Simulation summary

Crystal; Space group; System; Functional; Remark; Result
NaAgSc2Te2Se2; P4/mmm; Zn substituting for Ag, 1 in 4; PBE; -; density of states within about 0.4 eV of the Fermi level 0.275 states/eV per atom
NbMoSe3Te; P3m1, No. 156; -; PBEsol; -; density of states within about 0.4 eV of the Fermi level 0.450 states/eV per atom
PdCoO2 delafossite; -; -; r²SCAN+rVV10; -; density of states within about 0.4 eV of the Fermi level 0.171 states/eV per atom
AuGa2; Fm-3m, No. 225; tin substituting for gallium (Sn_Ga), site fraction 1/16; PBEsol; doubtful; density of states within about 0.4 eV of the Fermi level 0.294 states/eV per atom
HfMoN2; P3, No. 143; neutral molybdenum-on-hafnium antisite defect (Mo_Hf) (6-fold site), supercell size: 36 atoms; r²SCAN+rVV10; -; density of states within about 0.4 eV of the Fermi level 0.289 states/eV per atom
Ga5Al3N3As5; P3m1; -; LDA; -; density of states within about 0.4 eV of the Fermi level 0.073 states/eV per atom
GeSiCSn; P3m1, No. 156; neutral tin vacancy (V_Sn), supercell size: 36 atoms; AM05; -; density of states within about 0.4 eV of the Fermi level 0.199 states/eV per atom
Ba2RuNbO6; P4/mmm, No. 123; -; PBE; -; "density of states within about 0.4 eV of the Fermi level 0.297 states/eV per atom; spin polarisation near the Fermi level -23.53 %; largest spin moment on one atom 0.791 μB"
Hf4Nb2C3N3; Pm, No. 6; -; PBEsol; -; density of states within about 0.4 eV of the Fermi level 0.253 states/eV per atom
WGeSi; I4mm; neutral H interstitial, 27-atom cell; PBEsol; -; density of states within about 0.4 eV of the Fermi level 0.192 states/eV per atom
YNi2; Fd-3m, No. 227; -; r2SCAN; -; density of states within about 0.4 eV of the Fermi level 0.637 states/eV per atom
TiMoC; I-4m2; N substituting for C (next to 2 Mo and 4 Ti), 25% N; PBEsol; -; density of states within about 0.4 eV of the Fermi level 0.655 states/eV per atom
NbMoS3Se; -; chlorine substituting for sulfur (Cl_S) (site 1 of 3) in a sheet, 16.7% Cl doping; r2SCAN; doubtful: the average over energy may be far from the value at the Fermi level itself, and can even change the other way; density of states within about 0.4 eV of the Fermi level 0.287 states/eV per atom
Zr3NbO8; Pmm2, No. 25; neutral oxygen vacancy (V_O) (site 2 of 6), supercell size: 24 atoms; LDA; doubtful; density of states within about 0.4 eV of the Fermi level 0.321 states/eV per atom
Co; Fm-3m; Au substituting for Co, 1 in 27; PBE; -; "density of states within about 0.4 eV of the Fermi level 1.109 states/eV per atom; spin polarisation near the Fermi level -69.43 %; largest spin moment on one atom 1.700 μB"
ThB2C; R-3m; N substituting for B, 1 in 12; PBEsol; -; density of states within about 0.4 eV of the Fermi level 0.305 states/eV per atom
ordered PdSe0.25S1.75; R3, No. 146; -; r2SCAN; doubtful: the average over energy may be far from the value at the Fermi level itself, and can even change the other way; density of states within about 0.4 eV of the Fermi level 0.538 states/eV per atom
CsKNa8Ba2; P3m1, No. 156; -; PBE+D3; -; density of states within about 0.4 eV of the Fermi level 0.749 states/eV per atom
PdCoSi4; P4/mmm, No. 123; copper substituting for palladium (Cu_Pd), site fraction 1/4; PBE; -; density of states within about 0.4 eV of the Fermi level 0.242 states/eV per atom
Ti2Sn; P63/mmc, No. 194; -; revPBE; doubtful: the average over energy may be far from the value at the Fermi level itself, and can even change the other way; density of states within about 0.4 eV of the Fermi level 0.984 states/eV per atom
TiW2B6; R-3m; -; PBE; -; density of states within about 0.4 eV of the Fermi level 0.397 states/eV per atom
Ba2Ca2TiRuO8; Amm2; -; r2SCAN; -; "density of states within about 0.4 eV of the Fermi level 0.148 states/eV per atom; spin polarisation near the Fermi level -95.42 %; largest spin moment on one atom 1.081 μB"
TaMo; Cmmm, No. 65; niobium substituting for tantalum (Nb_Ta), site fraction 1/16; r2SCAN; -; density of states within about 0.4 eV of the Fermi level 0.677 states/eV per atom
CuGeAs; F-43m, No. 216; neutral arsenic-on-copper antisite defect (As_Cu), supercell size: 24 atoms; LDA; -; density of states within about 0.4 eV of the Fermi level 0.327 states/eV per atom
SrMg2; P63/mmc, No. 194; neutral magnesium vacancy (V_Mg) (site 1 of 2), supercell size: 36 atoms; PBE; -; density of states within about 0.4 eV of the Fermi level 0.698 states/eV per atom
TaMoSe4; P-6m2, No. 187; phosphorus substituting for selenium (P_Se) (next to 3 Mo), site fraction 1/16; PBE+D3(BJ); doubtful; density of states within about 0.4 eV of the Fermi level 0.466 states/eV per atom
TaNbN; P31m, No. 157; neutral nitrogen vacancy (V_N) (site 1 of 2), supercell size: 27 atoms; PBEsol; -; density of states within about 0.4 eV of the Fermi level 0.494 states/eV per atom
HfNbCN; R3m, No. 160; neutral oxygen in an interstitial position (O_i), supercell size: 28 atoms; r2SCAN; -; density of states within about 0.4 eV of the Fermi level 0.287 states/eV per atom
rock-salt AlAs; -; -; r²SCAN+SOC; -; density of states within about 0.4 eV of the Fermi level 0.311 states/eV per atom
Ta3TiC4; P4/mmm, No. 123; vanadium substituting for titanium, site fraction 1/4; PBEsol; -; density of states within about 0.4 eV of the Fermi level 0.330 states/eV per atom
Heusler LuAu2In; -; -; TPSS; -; density of states within about 0.4 eV of the Fermi level 0.348 states/eV per atom
In4PAsSb2; R3m; under -0.5% of biaxial strain in the (0001) plane; vdW-DF-cx; -; density of states within about 0.4 eV of the Fermi level 0.063 states/eV per atom